Calculated properties

tetragonal Ca₂TeSe [No. 123]; hybrid DFT (HSE06); computed smallest valence-to-conduction band gap at the same k-point 2.368 eV
SnSi6Ge7 [C2], +1% biaxial strain in the (100) plane; mBJ; computed smallest valence-to-conduction band gap at the same k-point 1.341 eV